Simulation summary

Crystal  Symmetry  Case  Functional  Remark  Highest zone-center phonon [cm⁻¹]
HfNb5N6  C2/m, No. 12  -  SevenNet-0 (machine-learned potential)  without LO-TO splitting  605
Pd2Si  Fm-3m, No. 225  (001) in-plane biaxial strain of +0.5%  PBEsol  without LO-TO splitting  329